crystal  theory  remark  result  experimental value
PtO₂ (100) contacted by NbIr (100)  r2SCAN+rVV10 with HSE06 band edges  this method failed a lab check: a barrier's change between two metals on one substrate  electron injection barrier 0.871 eV; hole injection barrier 1.24 eV  -
AgCd₂GaS₄ (010) contacted by MoP (101̄1)  r2SCAN+rVV10 with HSE06 band edges  this method failed a lab check: a barrier's change between two metals on one substrate  electron injection barrier 0.726 eV; hole injection barrier 1.50 eV  -
CuBS₂ (110) contacted by WN (101̄2)  r2SCAN+rVV10 with HSE06 band edges  this method failed a lab check: a barrier's change between two metals on one substrate  electron injection barrier 1.24 eV; hole injection barrier 1.50 eV  -
B₂O₃ (011̄1) contacted by hexagonal Co (0001)  r2SCAN+rVV10 with HSE06 band edges  this method failed a lab check: a barrier's change between two metals on one substrate  electron injection barrier 3.29 eV; hole injection barrier 5.22 eV  -
W (110) on a Mg-terminated KMgF₃ (001) (cubic perovskite type) substrate  r2SCAN+rVV10 with HSE06 band edges  -  electron injection barrier 4.30 eV  -
Fd-3m Fe3O4(100) on I41/amd ThCl4(001)  r2SCAN+rVV10 with HSE06 band edges  this method failed a lab check: a barrier's change between two metals on one substrate  electron injection barrier 0.914 eV; hole injection barrier 4.16 eV  -
BaSe₃ (100) contacted by Mo₃B₂ (100)  r2SCAN+rVV10 with HSE06 band edges  this method failed a lab check: a barrier's change between two metals on one substrate  electron injection barrier 1.61 eV; hole injection barrier 0.244 eV  -
MgGeN₂ (010) contacted by TaO₂ (100)  r2SCAN+rVV10 with HSE06 band edges  this method failed a lab check: a barrier's change between two metals on one substrate  electron injection barrier 2.23 eV; hole injection barrier 1.94 eV  -
amorphous Si₀.₁Zr₀.₉O₂ gate dielectric on 4H-SiC  r2SCAN with hybrid band edges  a learned potential made the glass; this method failed a lab check: barrier for electrons  conduction-edge offset (barrier for electrons) 0.231 eV  -
B₄C (010) contacted by body-centered cubic W (100)  r2SCAN+rVV10 with HSE06 band edges  this method failed a lab check: a barrier's change between two metals on one substrate  electron injection barrier 2.37 eV; hole injection barrier 1.41 eV  -
RbF (100) contacted by Al (100)  r2SCAN+rVV10 with HSE06 band edges  this method failed a lab check: a barrier's change between two metals on one substrate  electron injection barrier 3.50 eV; hole injection barrier 4.24 eV  -
KCl (100) contacted by NdSb (100)  r2SCAN+rVV10 with HSE06 band edges  this method failed a lab check: a barrier's change between two metals on one substrate; 4f levels left out  electron injection barrier 1.48 eV; hole injection barrier 5.11 eV  -
VSi₂/ZnTe (001) Schottky contact  r2SCAN with HSE06 band edges  this method failed a lab check: a barrier's change between two contacts on one III–V crystal; this method failed a lab check: a barrier's change between two nitrides or other such compounds on Si or Ge  electron injection barrier 1.43 eV; hole injection barrier 0.531 eV  -
hexagonal CdSe (112̄0) contacted by ZrSi₂ (010)  r2SCAN+rVV10 with HSE06 band edges  this method failed a lab check: a barrier's change between two metals on one substrate  electron injection barrier -0.0986 eV; hole injection barrier 1.56 eV  -
SrSi₆N₈ (100) contacted by TiN (100)  r2SCAN+rVV10 with HSE06 band edges  this method failed a lab check: a barrier's change between two metals on one substrate  electron injection barrier 1.93 eV; hole injection barrier 2.51 eV  -
AgAlTe₂ (101) contacted by PrPt₂ (110)  r2SCAN+rVV10 with HSE06 band edges  this method failed a lab check: a barrier's change between two metals on one substrate; 4f levels left out  electron injection barrier 0.801 eV; hole injection barrier 1.16 eV  -
TlInS₂ (0001) contacted by CuAl₂ (211)  r2SCAN+rVV10 with HSE06 band edges  this method failed a lab check: a barrier's change between two metals on one substrate  electron injection barrier 0.0267 eV; hole injection barrier 0.757 eV  -
Mo(110) on CaF2(111) (fluorite structure)  r2SCAN+rVV10 with HSE06 band edges  -  electron injection barrier 3.24 eV  -
InP (110) contacted by Sr (101̄0), fit 4  r2SCAN+rVV10 with HSE06 band edges  this method failed a lab check: a barrier's change between two metals on one substrate  electron injection barrier 0.0704 eV; hole injection barrier 1.31 eV  -
Pb₂O₃ (101̄) contacted by tetragonal YSi₂ (001)  r2SCAN+rVV10 with HSE06 band edges  this method failed a lab check: a barrier's change between two metals on one substrate  electron injection barrier 0.941 eV; hole injection barrier 1.05 eV  -
I41/amd Sn(101) on P63/mmc YSF(0001)  r2SCAN+rVV10 with HSE06 band edges  this method failed a lab check: a barrier's change between two metals on one substrate  electron injection barrier 0.592 eV; hole injection barrier 2.94 eV  -
Al₄CO₄ (110) contacted by LaB₆ (111)  r2SCAN+rVV10 with HSE06 band edges  this method failed a lab check: a barrier's change between two metals on one substrate  electron injection barrier 2.56 eV; hole injection barrier 2.65 eV  -
cubic PbTiO₃ (100) contacted by TaO₂ (110)  r2SCAN+rVV10 with HSE06 band edges  this method failed a lab check: a barrier's change between two metals on one substrate  electron injection barrier 0.0699 eV; hole injection barrier 2.64 eV  -
Sb₂S₃ (100) contacted by body-centered cubic W (111)  r2SCAN+rVV10 with HSE06 band edges  this method failed a lab check: a barrier's change between two metals on one substrate  electron injection barrier 0.769 eV; hole injection barrier 1.02 eV  -
Ga₂Se₃ (010) contacted by Pd₄Se (110)  r2SCAN+rVV10 with HSE06 band edges  this method failed a lab check: a barrier's change between two metals on one substrate  electron injection barrier 1.17 eV; hole injection barrier 0.888 eV  -
rhombohedral LaAlO₃ (101̄4) contacted by Pt (110), fit 2  r2SCAN+rVV10 with HSE06 band edges  this method failed a lab check: a barrier's change between two metals on one substrate  electron injection barrier 2.46 eV; hole injection barrier 2.79 eV  -
TaSi₂/CdZnTe₂ (110) Schottky contact  r2SCAN with HSE06 band edges  this method failed a lab check: a barrier's change between two contacts on one III–V crystal; this method failed a lab check: a barrier's change between two nitrides or other such compounds on Si or Ge  electron injection barrier 0.427 eV; hole injection barrier 1.05 eV  -
Immm V3B4(001) on Pnma YCuS2(100)  r2SCAN+rVV10 with HSE06 band edges  this method failed a lab check: a barrier's change between two metals on one substrate  electron injection barrier 0.891 eV; hole injection barrier 1.76 eV  -
Dy on AlP(110)  r2SCAN with HSE06 band edges  this method failed a lab check: a barrier's change between two contacts on one III–V crystal; this method failed a lab check: a barrier's change between two nitrides or other such compounds on Si or Ge; 4f levels left out  electron injection barrier 0.434 eV; hole injection barrier 1.82 eV  -
P63/mmc Pr(0001) on Cmc21 Si2N2O(010)  r2SCAN+rVV10 with HSE06 band edges  this method failed a lab check: a barrier's change between two metals on one substrate; 4f levels left out  electron injection barrier 3.00 eV; hole injection barrier 3.65 eV  -
Si (111) contacted by Pt (111)  r2SCAN+rVV10 with HSE06 band edges  this method failed a lab check: a barrier's change between two metals on one substrate  electron injection barrier 0.742 eV; hole injection barrier 0.374 eV  Pt on Si: Schottky barrier for electrons 0.9 eV (300 K), Schottky barrier for holes 0.25 eV (300 K, p-type)
Ti (101̄1)–1L phosphorene interface  r2SCAN+rVV10 with HSE06 band edges  the sheet didn't stay whole; this method failed a lab check: a barrier's change between two contacts, against spectra  electron injection barrier 0.938 eV; hole injection barrier 0.579 eV  -